DFT results

At the DFT-r2SCAN level, Sc₅Mg₂Ir₂Pd in P4/mbm, #127 shows a states at the Fermi level per eV per atom of its element (Sc 3d) of 1.10, a states at the Fermi level per eV per atom of its element (Ir 5d) of 0.34 and a states at the Fermi level per eV per atom of its element (Pd 4d) of 0.20.
At the DFT-r2SCAN level, YZr₂Zn in P4mm, #99 shows a states at the Fermi level per eV per atom of its element (Y 4d) of 0.93, a states at the Fermi level per eV per atom of its element (Zr 4d) of 0.77 and a states at the Fermi level per eV per atom of its element (Zn 3d) of 0.013.